Simulation summary

Calculations on an As vacancy (VAs) in K3Al2As3 [P21/m] (2e Wyckoff site, (x, y, z) = (0.67, 0.25, 0.26)) with r²SCAN+rVV10 with HSE06 band edges yield an emission width at 300 K (hole capture at charge 0) of 0.35 eV.
Calculations on the (001) Zn2Sn2As3P surface [C2] (top layer half a plane of As, then Zn, from the bulk band edges) with DFT-HSE06 yield an ionization potential of 4.94 eV.
With DFT-r2SCAN, we obtain for the (111) CdPd3O4 surface [Pm-3n] (top layer Cd, then Pd3O4) a work function of 4.13 eV.
With DFT-HSE06, we obtain for La on Hf's site next to interstitial F in monoclinic HfO2 [P21/c] a metastable transition level above valence band (-1/-2) of 1.57 eV and a metastable transition level below conduction band (-1/-2) of 4.12 eV.
Calculations on the (11-20) Cs3(B12H12)Br surface [R-3m] (top layer half a plane of Cs, then 2 H, from the bulk band edges) with DFT-HSE06 yield an ionization potential of 6.00 eV.
With DFT-HSE06, we obtain for an In atom occupying a Mg lattice site (InMg) in magnesium monoxide (MgO) (remark: further charges may be stable) a transition level above valence band (+1/0) of 5.85 eV, a transition level below conduction band (+1/0) of 0.69 eV, a transition level above valence band (0/-1) of 5.86 eV and a transition level below conduction band (0/-1) of 0.68 eV.
Calculations on a F atom occupying an O lattice site (FO) in AgMoO2(PO4) [P21/c] (4e Wyckoff site, (x, y, z) = (0.04, 0.16, 0.76)) with r²SCAN with HSE06 band edges yield a unpaired electrons (charge +1) of 0.00 and a unpaired electrons (charge 0) of 1.
With r²SCAN+rVV10, we obtain for the (100) U(BH4)4 surface [Cmcm] (top layer 2 H, then H, B, H (out of 3 H) and 2 H, from the bulk band edges) an ionization potential of 7.64 eV.
With r²SCAN+rVV10, we obtain for a random solid solution of Cu2CdSnTe3.6S0.4 [I-42m] a mean nearest neighbour distances (Cu–Te) of 2.57 Å, a mean nearest neighbour distances (Cu–S) of 2.29 Å, a mean nearest neighbour distances (Cd–Te) of 2.82 Å, a mean nearest neighbour distances (Cd–S) of 2.58 Å, a mean nearest neighbour distances (Sn–Te) of 2.79 Å and a mean nearest neighbour distances (Sn–S) of 2.52 Å.
Calculations on the (100) CaMg4Si3 surface [P4/mmm] (top layer CaMg2Si, then Mg2Si2) with DFT-r2SCAN yield a work function of 3.57 eV.
Calculations on the (013) MgAlCrO4 surface [Imma] (top layer half a plane of Cr, then 2 O) with r²SCAN+U yield a moment within spheres of topmost atoms (Cr) of 2.80 μB.
With DD-RSH-CAM, we obtain for an Au interstitial (Au(i)) in Y3Au3Sb4 [I-43d] a transition level above valence band (+1/0) of 0.77 eV and a transition level below conduction band (+1/0) of 0.00 eV.
With DFT-r2SCAN, we obtain for the (010) surface of Na2MgCl4 [Pbam] (ending in Cl over Na) an outer atoms move out from slab middle (Cl) of -0.08 Å.
With r²SCAN with HSE06 band edges, we obtain for a Zr atom occupying an Y lattice site (ZrY) in Y5ScN6 [C2/m] (4g (0, 0.34, 0)) (remark: Its formation energy is below zero at every Fermi level, so either the crystal takes up this defect in bulk, or a competing phase that would limit it isn't listed) a transition level above valence band (+1/0) of 1.07 eV and a transition level below conduction band (+1/0) of 0.00 eV.
With DFT-r2SCAN, we obtain for the (001) LaCuNb2O7Br surface [P4/mmm] (top layer half a plane of CuBr, then O, from the bulk band edges) an ionization potential of 6.76 eV.
Calculations on a random solid solution of Nb1.5Ti1.5Se4 [P63/m] with DFT-r2SCAN yield a mean sizes of spin moments in atomic spheres (Ti) of 0.31 μB and a mean sizes of spin moments in atomic spheres (Nb) of 0.08 μB.